An O substitutional on As in tetragonal AgGa3As2Se2 (P-4m2) was studied in r²SCAN with HSE06 band edges, where its zero-phonon line energy E_ZPL for capture of a hole by the defect with charge 0 equals 0.71 eV, its lattice relaxation energy for hole capture by the 0 charge state equals 0.12 eV, its average phonon energy ⟨ħω⟩ for hole trapping at a defect of charge 0 equals 25 meV, its Huang–Rhys factor S (lower bound, hole capture, q = 0) equals 4.8, its classical hole capture barrier from the configuration coordinate diagram (initial charge 0) equals 0.73 eV and its free-to-bound emission peak (radiative hole capture, initial q = 0) equals 0.59 eV.
Within HSE, the (100) surface plane of tetragonal CaMnSn (P4/nmm) (half a layer of CaMnSn termination above CaMnSn, from the bulk band edges) is found to have an E_vac − E_VBM of 3.94 eV.